First-principles data

1. hydroxylated α-cristobalite SiO₂(101) with 4.9 single silanols per nm², reaction O-Si(nPr)Cl2* + H → O-SiCl2* + C3H8 (ligand's removal by a hydrogen atom; following O-H* + Si(nPr)Cl3 → O-Si(nPr)Cl2* + HCl; the grafted Si is bonded to one O of the surface), 1.63 nm² cell: ωB97M-V//r2SCAN+rVV10 (remark: not checked against measurements) activation barrier from the adsorbed state 1.26 eV, ETS relative to separated reactants 1.34 eV, barrier for the back reaction out of an intermediate 1.89 eV, overall energy barrier including desorption (largest rise from any state to a later one) 1.34 eV
2. fluorine-terminated silicon (110) with one Si-F bond per top-layer atom, etch step (*Si)(*SiF)SiF2 + HF(g) → (*Si)SiF3 + *SiHF (HF breaking the Si-Si chain bond; once the site has reacted with 1 F2), 1.25 nm² cell: RPBE//r2SCAN+rVV10 (remark: r2SCAN+rVV10 missed its lab check on barriers) energy barrier from the adsorbed reactants to the transition state 1.63 eV, TS energy relative to isolated reactants 1.67 eV, reverse activation energy 1.92 eV, overall Ea (max. rise from any state to a later state) 1.67 eV